DFT results

With PBEsol on r²SCAN geometries, we obtain for the recoil ejection of Br from the surface of clean Al(110) surface after addition of 1.1 Br/nm² (kick along the outward normal to the Br atom, which has 1 Br-Al bond to the surface and is outermost, 0.90 nm² cell at 0 K) (remark: the same calculation in r2SCAN missed its lab check on differences between elements' cohesive energies) a neutral Br removal energy at frozen geometry of 3.45 eV.

Calculations on a Ga_{Ti} center in PZT 50/50 (Pb2ZrTiO6) (No. 160) with DD-RSH-CAM (remark: a further charge may be stable; this method missed its lab check) yield a minimum stable charge state of -1 e.

With HSE06, we obtain for the V_{N}–Zn_{Al} center in wurtzite aluminum nitride (net spin 0 μB at charge +2 and 1 μB at charge +1) a (+2/+1) thermodynamic transition level above the valence band edge of 1.39 eV and a (+2/+1) thermodynamic transition level below the conduction band edge of 4.20 eV.

With HSE06, we obtain for the Zr_{La}–F_{O} center in A-type lanthana (charge -1, spin 1/2, on the O site with 6 La at a mean 2.73 Å, about C1 symmetry, nucleus: Zr with 5 O at 2.05 to 2.20 Å, part of the defect, 4.22 Å from the atom with the most spin) (remark: the cell is far too small for this state; the isotropic part lacks core polarization) a ⁹¹Zr dipolar hyperfine term T (A∥ = a_iso + 2T) of -1.05 MHz.

Calculations on the Y_{Ti}–Y_{Ti} center in anatase titania (No. 141) (charge -1, spin 1/2, about C1 symmetry, nucleus: Ti with 6 O at 1.84 to 2.05 Å, 2.05 Å from the atom with the most spin) with PBEsol on HSE06 geometries yield an isotropic HFCC of titanium-47 of 2.98 MHz, a ⁴⁷Ti anisotropic hyperfine coupling b (A∥ = a + 2b) of -0.12 MHz, a quadrupole coupling constant eQV_zz/h for titanium-47 of 23.8 MHz and a net spin within the atom's Voronoi cell of -0.026 electrons.

Calculations on Ge–O bond cleavage in Ge(OGeH3)(OH)2-OGeH3 (a cluster model of GeO2) by H3PO4 in aqueous solution (3 further explicit waters, etchant at 1 mol/L, associative path) with LC-ωPBE-D3(BJ)/SMD//B3LYP-D4 (remark: this method missed its lab check; the change with temperature is unreliable) yield a per-bond log10 TST rate (rate in s⁻¹) for 1 M etchant at T = 80 °C of 6.0 and a per-bond log10 TST rate (rate in s⁻¹) for 1 M etchant at T = 160 °C of 5.2.

With RPBE//rev-vdW-DF2, we obtain for the reaction Mo(CH2CHCH2)Cp(CO)2* + O* → Mo(cyclo[CCHCHCHCH])(CH2CHCH2)(CO)2* + OH* on Mo(110) precovered with 9.1 O per nm² (1.75 nm² cell) an activation energy Ea (reference: reactants adsorbed separately) of 2.34 eV.

With harmonic transition-state theory on optB88-vdW//rev-vdW-DF2, we obtain for the reaction WOCl4* → WOCl3* + Cl* on Si-terminated tetragonal WSi2(112) precovered with 5.6 I per nm² (1.24 nm² cell) (remark: the same calculation in rev-vdW-DF2 missed its lab check on clean surfaces' barriers; the layer has a lower arrangement that the search missed; the barrier may be too high, as the path starts above the reactants' lowest state; the saddle has no imaginary mode on a rigid slab; the surface itself rearranges; the layer rearranges into a higher form than its reference, and a lower one may exist; may include a further rebuilding of the surface; any barrier to entering the layer is left out; may be too fast, as any rise to the separated fragments isn't counted) a base-10 logarithm of the reaction probability per incident gas molecule at 300 °C, if not blocked by the layer of -5.6.

With r²SCAN+rVV10, we obtain for a Cl atom (bonded to 2 In of the surface) of reacted SiH2Cl2 (split into ClH2Si (on O) and Cl (on In)) on bare bixbyite In2O3(111) (coverage 0.56 per nm²) (remark: other products may be lower) a shortest Cl–In bond length to the surface of 2.67 Å, a largest Cl(adsorbate)–In(surface) bond distance of 2.71 Å and a height h above the top non-H atom of the adsorbate-free slab of 0.9 Å.

With r²SCAN with semicore states, we obtain for a Ga atom (bonded to 4 O at 1.84 to 1.89 Å) in amorphous GaZnO_x (Ga/Zn = 5/1) (defect-free, quenched sample 6) (remark: such values missed their lab check; a learned potential made the glass) a C_Q(⁷¹Ga) of 17.8 MHz.

Calculations on the reaction O-H* + SiMeCl3 → O-SiMeCl2* + HCl (first ligand exchange) on hydroxylated m-HfO2(-111) surface with 2.3 nm⁻² terminal and 2.3 nm⁻² bridging OH (1.31 nm² cell) with transition-state theory on RPBE//r²SCAN+rVV10 (remark: r2SCAN+rVV10 missed its lab check on barriers; a lower path may exist) yield a log10 reaction rate (s⁻¹ per free site, from the gas, 1 Torr, 200 °C) of -11.4, a log10 reaction rate (s⁻¹ per free site, from the gas, 1 Torr, 300 °C) of -9.3 and a log10 reaction rate (s⁻¹ per free site, from the gas, 1 Torr, 400 °C) of -7.8.

Calculations on an I atom (bonded to 2 Zn of the surface) of reacted SiH2I2 (split into H2ISi (on O and Zn) and I (on Zn)) on ZnO(10-10) (wurtzite, clean surface) (coverage 0.75 per nm²) with HSE06 ΔSCF on r²SCAN+rVV10 geometries (remark: its lab check passed, but had no case like this; other products may be lower) yield an I 3d5/2 core-level binding energy (CLBE, from the surface's pre-adsorption vacuum level, aligned to one measured peak) of 624.95 eV.

Calculations on the reaction OH* + tBuOH → OtBu* + H2O (surface group's replacement) on α-cristobalite SiO2(101) surface with 4.9 single silanol groups/nm² (1.63 nm² cell) with r²SCAN+rVV10 (remark: not checked against measurements) yield an activation energy from the adsorbed state of 1.54 eV, an ETS relative to the separated reactants of 0.57 eV and a reverse barrier from the adsorbed products of 1.35 eV.

With r²SCAN-D4/SMD//B3LYP-D4, we obtain for HO2⁻ cleavage of the Si–N bond in Si(NH2)2F–N(SiH3)2 (Si3N4 cluster model) in aqueous solution, without O–O bond scission (3 further explicit waters, etchant at 1 mol/L, associative path) (remark: this method missed its lab check) a free energy of the pre-reaction complex with respect to the isolated reactants at 25 °C of 11.6 kJ mol⁻¹, a Gibbs free energy of the first transition state (Si-O bond formation and H transfer) relative to the separated reactants at 25 °C of 34.3 kJ mol⁻¹, a free energy of intermediate 1 (adduct) at 25 °C with respect to the separated reactants of -14.7 kJ mol⁻¹, a ΔG of TS2 vs. separated reactants (H transfer, 25 °C) of -10.9 kJ mol⁻¹, a ΔG(IM2) relative to isolated reactants (adduct, T = 25 °C) of -13.6 kJ mol⁻¹ and a free energy of TS3 with respect to the isolated reactants at 25 °C for Si–O bond formation with 2 hydrogen transfers of 19.8 kJ mol⁻¹.

Calculations on one Ar atom in amorphous SnO2 network (at one cell's lowest site, centred 2.06 Å from the nearest atom of the undisturbed glass, closest contact Ar to O 2.70 Å, at rest) with r²SCAN+rVV10 (remark: a learned potential made the glass; bonds of the glass change) yield a maximum guest harmonic frequency in the frozen-host approximation of 250 cm-1, a 2nd largest harmonic wavenumber of the guest species with the host immobilized of 140 cm-1 and a 3rd highest guest harmonic frequency in the frozen-host approximation of 100 cm-1.

With optB86b-vdW on r²SCAN geometries, we obtain for a Be_{Si} center in titanium monosilicide (TiSi) (No. 62) (rich limits set by the pure elements or spontaneous vacancies, ignoring other compounds) (remark: not checked against measurements) a Be impurity formation energy in the Ti-rich limit, referenced to bulk Be of -0.76 eV and a Be impurity formation energy in the Si-rich limit, referenced to bulk Be of 0.79 eV.

With PBEsol on r²SCAN+rVV10 geometries, we obtain for a short-circuited MIM structure (insulator: wurtzite Ga0.67Sc0.33N(0001), electrodes: CoAl(110)) (8 cation planes thick, ordered alloy with zigzag chains of the rarer cation, CsCl-type CoAl strained to fit the film, abrupt single-domain model) (remark: the same calculation in r2SCAN+rVV10 missed its lab check; the electrode is strained by up to 6.6%; includes any change in the interface's bonding) a change in electron Schottky barrier height on polarization reversal (P away from minus toward the electrode) of -0.69 eV.

With r2SCAN, we obtain for a Si dangling bond (backed by two Si and one Ge, a centre of the Pb family) with P in place of the Si near the interface of SiO2/Si0.75Ge0.25(001) strained to Si (0.9 Å into the Si0.75Ge0.25 from interface 1) (remark: one site in one model; shallow levels aren't counted) a stable charge state for EF from EV to EC in Si0.75Ge0.25 of 0.00 e.

With r²SCAN with half a core hole, we obtain for an O atom (neighbours Ga at 1.87 Å (which has 4 O), Ga at 1.90 Å (3 O), Zn at 2.05 Å (4 O); 2.06 Å from the defect) at an O vacancy (charge 0; the missing O was bonded to 2 Ga and 1 Zn; nearest metals Ga at 1.4 Å, Zn at 1.9 Å, Ga at 2.0 Å, Ga at 3.3 Å and Ga at 3.4 Å) in amorphous GaZnO_x (Ga/Zn = 1/1) (1 eV broadening, energy scale calibrated to ZnO's measured peak) (remark: not checked against measurements; a learned potential made the glass) an O K-edge absorption intensity at the top of peak 1 of 2 (as a cross section) of 1.23 Mb and an oxygen K-edge photoabsorption cross section at peak 2 of 2 of 0.47 Mb.

With r²SCAN ΔSCF on HSE06 geometries, we obtain for a Si atom (bonded to 3 N at 1.71 to 1.77 Å and 1 Se at 2.29 Å; bonded to the added Se; 2.1 Å into the amorphous Si3N4 from the interface at the metal face (0001) of Al0.25Ga0.75N) at an N dangling bond (backed by two Si and one Al) with Se in place of the N (charge +1; spin moment 1 μB; 1.4 Å into the amorphous Si3N4 from the interface at the metal face (0001) of Al0.25Ga0.75N) in a stack of Si3N4 on the polar faces of Al0.25Ga0.75N (remark: atoms' shifts narrowly missed their lab check; one small model of the interface; the mean of any spin-split line; its carriers may lie in a trap of the stack's own; the frozen core made Si's shifts 12% too large in test molecules) an EB(Si 2p, with defect) − EB(Si 2p, same atom without defect) of -0.03 eV.

Calculations on the N_{O}–Al_{Ge} center in hexagonal germania (charge +1, C1 symmetry, local vibrational mode: the 2nd highest of 5 found about its light atoms, in a phonon gap) with RPBE at r²SCAN's lattice (remark: its lab check passed, but had no case like this) yield a harmonic vibrational wavenumber of 687 cm-1.

Calculations on GaN, layered hexagonal, buckling suppressed by constraint, cation-site dopants Mg (16.7%) and Hf (16.7%) (clamped to the wurtzite phase's (0001) plane at +2% biaxial strain, one quasi-random Ga32Mg8Hf8N48 cell) with r²SCAN+rVV10 yield a CN_eff(Ga) of 3.4, an average bond length of Ga of 1.917 Å, a CN_eff(Mg) of 3.9, an average bond length of Mg of 2.049 Å, a CN_eff(Hf) of 4.3 and an average bond length of Hf of 2.059 Å.

Calculations on an O atom (bonded to 3 In and 1 Zn at 1.95 to 2.47 Å) in amorphous InZnO_x (In/Zn = 5/1) (defect-free, quenched sample 5) with r²SCAN with semicore states (remark: such values missed their lab check; a learned potential made the glass; the sign means little, as η is near 1) yield a ¹⁷O quadrupolar coupling constant C_Q of 2.09 MHz.

With PBEsol, we obtain for an α-In2Se3-type monolayer of Al2Se3 at the transition state of uniform reversal with its dipole opposite to the polar form's (the polar form is taken with its fourfold metal below and sixfold above, in an applied vertical field D/ε0, positive upward, atoms held fixed) (remark: not checked against measurements) an energy difference E − E(polar) under a 2 V/nm external field of 28.23 meV per 5-atom cell.